With GGA-PBEsol, we obtain for In8Cu2AuNi (space group I4/mmm) a formation energy of -0.11 eV per atom.

With PET-OMat-S (machine-learned potential), we obtain for Mn4CuC2As (space group P-6m2) a formation energy of -0.02 eV per atom.

With r²SCAN, we obtain for LaPtGa5 (space group P4/mmm) a formation energy of -0.61 eV per atom.

Calculations on Co4WAl5 (space group P4/mmm) with r²SCAN yield a formation energy of -0.40 eV per atom.

With GGA-PBEsol, we obtain for Pd5Ge (space group Cmme) a formation energy of -0.28 eV per atom.

Calculations on InSc2CSn (space group P4/mmm) with LAK yield a formation energy of -0.31 eV per atom.

With MACE-MPA-0 (machine-learned potential), we obtain for SrPbSSe (space group R3m) a formation energy of -1.32 eV per atom.

Calculations on MnTeO3 (space group P21/c) with r²SCAN (remark: not the ground state) yield a formation energy of -1.49 eV per atom.

Calculations on BiTlS2 (space group R3m) with RPA@r2SCAN (remark: doubtful: it includes the strain energy of another functional's geometry) yield a formation energy of -0.54 eV per atom.

Calculations on CoNi4Si10 (space group C2/m) with PET-OMat-S (machine-learned potential) yield a formation energy of -0.39 eV per atom.

Calculations on NbLaO4 (space group I41/amd) with HSE (remark: doubtful: it includes the strain energy of another functional's geometry) yield a formation energy of -3.29 eV per atom.

Calculations on Hf4C3O (space group R-3m) with r2SCAN+D3(BJ)-ATM yield a formation energy of -1.56 eV per atom.

Calculations on Co5Ru (space group P-62m) with r2SCAN+rVV10 yield a formation energy of 0.10 eV per atom.

Calculations on AlNa2H5 (space group P4/mmm) with RPA@r2SCAN yield a formation energy of -0.23 eV per atom.

Calculations on Ti2Ru2CoCuAl2 (space group I-4) with BLYP (remark: doubtful: it includes the strain energy of another functional's geometry) yield a formation energy of -0.60 eV per atom.

Calculations on Co3Ga2Al (space group I4/mmm) (I4/mmm order with 67% unlike pairs) with GGA-PBEsol yield a formation energy of -0.44 eV per atom.

Calculations on Bi2Sb2Se3Te3 (space group P2/m) with HSE06+D3(BJ) (remark: doubtful: it includes the strain energy of another functional's geometry) yield a formation energy of -0.23 eV per atom.

Calculations on Ni6Pt5PdRu2Mn2 (space group Fmm2) with r²SCAN yield a formation energy of -0.19 eV per atom.

With GGA-PBEsol, we obtain for CrRhPd6 (space group P4/mmm) (remark: doubtful) a formation energy of 0.02 eV per atom.

Calculations on CoV15 (space group Cmmm) with HSE (remark: doubtful: it includes the strain energy of another functional's geometry) yield a formation energy of -0.01 eV per atom.

Calculations on ZnPb2S3 (space group I4/mmm) with r²SCAN yield a formation energy of -0.63 eV per atom.

Calculations on Pd4CuAgSn2 (space group P4/nmm) with r²SCAN yield a formation energy of -0.38 eV per atom.

Calculations on SnCd2Se3S (space group Cm) with r²SCAN yield a formation energy of -0.61 eV per atom.

With SCAN, we obtain for InSc3Li4Te8 (space group C2/m) (remark: doubtful: it includes the strain energy of another functional's geometry) a formation energy of -1.12 eV per atom.